Simulation summary

According to HSE06 on r²SCAN geometries, an In atom (bonded to 5 O; 2.82 Å from the defect) at interstitial H (charge -1; as H on metal; nearest metals Zn at 1.8 Å, In at 1.9 Å, Zn at 2.7 Å, Ga at 2.7 Å and In at 2.8 Å) in InGaZnO4 (amorphous, low density, 5.24 g/cm³) (remark: such values missed their lab check, which had only other elements; a learned potential made the glass; usually not the lowest form at this charge; includes a lasting rearrangement of the glass) has a ¹¹⁵In nuclear quadrupole coupling constant (C_Q) of 307 MHz.